First-principles data

Crystal & Symmetry & Case & Theory & Remark & Result & expt. \\
\hline
CaMg5As4 & P-3m1 & -3% biaxial strain in the (10-10) plane & MACE-MPA-0 (machine-learned potential) & - & softest optical mode frequency at q = 0 (negative if unstable) 63.44 1/cm & - \\
MgCdSSe & P4/mmm & - & DFT (r2SCAN) & - & softest optical mode frequency at q = 0 (negative if unstable) 71.52 1/cm & - \\
Sr2Sb2O2S3 & C2/m & -2.4% (001) biaxial strain & DFT (PBEsol) & - & softest optical mode frequency at q = 0 (negative if unstable) 64.15 1/cm & - \\
MgHg5Se4Te2 & P3m1 & +2% (0001) biaxial strain & DFT (r2SCAN) & - & softest optical mode frequency at q = 0 (negative if unstable) 15.10 1/cm & - \\
Al4P2AsSb & R3m & under an applied pressure of 8 GPa & DFT (PBEsol) & - & softest optical mode frequency at q = 0 (negative if unstable) 34.62 1/cm; κl,avg (300 K) 7.918 W/m-K; κL (⊥ c, 300 K) 10.52 W/m-K; orientation-averaged phonon thermal conductivity at 300 K for isotopically pure material 7.928 W/m-K & - \\
InAlPAs & Pmm2 & +1.5% uniaxial strain along [001], other dimensions held & PET-MAD-S 1.6 (machine-learned potential) & - & softest optical mode frequency at q = 0 (negative if unstable) 51.60 1/cm & - \\
fluorite-type cobalt disilicide & Fm-3m & applied [110]–[001] shear of +4.5% & DFT (PBEsol) & - & softest optical mode frequency at q = 0 (negative if unstable) 329.2 1/cm & - \\
CaAuAs & P-6m2 & - & PET-OMAD-S (machine-learned potential) & - & softest optical mode frequency at q = 0 (negative if unstable) 28.00 1/cm & - \\
MgZn3Te4 & Amm2 & - & DFT (r2SCAN) & - & softest optical mode frequency at q = 0 (negative if unstable) 12.56 1/cm & - \\
CoNiP & P4/nmm & - & DFT (r2SCAN) & - & softest optical mode frequency at q = 0 (negative if unstable) 87.96 1/cm & - \\
Nb4Mo & I4/m & - & PET-OMAD-S (machine-learned potential) & - & softest optical mode frequency at q = 0 (negative if unstable) 136.5 1/cm & - \\
ferroelectric lithium tantalate & - & under an applied pressure of 15 GPa & DFT (r2SCAN) & - & softest optical mode frequency at q = 0 (negative if unstable) 159.8 1/cm; κl,avg (300 K) 12.38 W/m-K; c-axis phonon thermal conductivity κph at T = 300 K 15.15 W/m-K; orientation-averaged phonon thermal conductivity at 300 K for isotopically pure material 12.42 W/m-K & LiTaO3 (R3c) at ambient pressure: thermal conductivity 4.2 W/(m K) (single crystal) \\
nickel arsenic sulfide & Pmn21 & - & DFT (PBEsol) & - & softest optical mode frequency at q = 0 (negative if unstable) 121.9 1/cm; λe-ph 0.389; electronic mean free path at T = 300 K 5.805 nm & - \\
SrPt2Cd3 & P6/mmm & - & DFT (r2SCAN) & - & softest optical mode frequency at q = 0 (negative if unstable) 56.17 1/cm & - \\
CuIn2AsSe2 & I-4m2 & +1.5% (001) biaxial strain & DFT (r2SCAN) & doubtful & softest optical mode frequency at q = 0 (negative if unstable) 46.46 1/cm & - \\
NbAuB & P-62m & - & DFT (PBEsol) & - & softest optical mode frequency at q = 0 (negative if unstable) 51.08 1/cm & - \\